Computed values

According to r2SCAN with the gap of HSE06, with independent particles, ordered KGa0.5Al0.5Se2 (No. 15) has a 193 nm k value of the film of 1.37 and a thin-film refractive index (n) at λ = 193 nm of 2.55.
According to r2SCAN with the gap of HSE06, with independent particles, MgAu2O4 (No. 14) has a 193 nm k value of the film of 1.29 and a thin-film refractive index (n) at λ = 193 nm of 2.23.
According to r2SCAN with the gap of HSE06, with independent particles, Nd2Cd6S9 (No. 162) has a 193 nm k value of the film of 1.26 and a thin-film refractive index (n) at λ = 193 nm of 2.37.
According to r2SCAN with the gap of HSE06, with independent particles, In3Ga3TeSe5Cl6 (No. 2) has a 193 nm k value of the film of 1.20 and a thin-film refractive index (n) at λ = 193 nm of 2.26.